Q: What does DFT-HSE06 give for ordered Ba0.5Ca3.5CdO5 in No. 166?
A: The calculated least direct gap is 3.90 eV, the calculated band gap with spin-orbit coupling is 3.89 eV, the density is 4.68 g/cm³ and the energy above competing phases is 45 meV/atom.

Task: estimate the r²SCANh result for Ca15Zn4BeO20 in P1.
Answer: calculated least direct gap 4.13 eV, density 3.80 g/cm³ and energy above competing phases 78 meV/atom

Q: What does DFT-HSE06 give for IInK2O6 in No. 225?
A: The calculated least direct gap is 0.97 eV.

Q: What does DFT-HSE06 give for Mg4N4Th in No. 87?
A: The calculated least direct gap is 2.16 eV and the calculated band gap with spin-orbit coupling is 1.88 eV.

Task: estimate the DFT-HSE06 result for Au2CaF12 in No. 115.
Answer: calculated least direct gap 3.79 eV

Task: estimate the DFT-HSE06 result for AcLaO2Te in No. 63.
Answer: calculated least direct gap 1.29 eV, calculated band gap with spin-orbit coupling 1.15 eV, density 6.19 g/cm³ and energy above competing phases 648 meV/atom

Task: estimate the r²SCAN+rVV10 result for BaAgInSe3 in Cmcm.
Answer: calculated least direct gap 0.37 eV

Task: estimate the DFT-HSE06 result for H3ILi2O6 in No. 173.
Answer: calculated least direct gap 4.84 eV

Q: What does DFT-HSE06 give for InHf2N3 in P-3m1?
A: The calculated least direct gap is 1.08 eV and the calculated band gap with spin-orbit coupling is 0.71 eV.

Q: What does DFT-HSE06 give for Cl3Ga in No. 14?
A: The calculated least direct gap is 5.41 eV.

Task: estimate the DFT-HSE06 result for Ag15BS16Se8Sn7Tc in No. 1.
Answer: calculated least direct gap 1.05 eV

Task: estimate the r²SCAN+U+rVV10 result for O22Re2W5 in No. 36.
Answer: calculated least direct gap 2.07 eV and calculated band gap with spin-orbit coupling 1.35 eV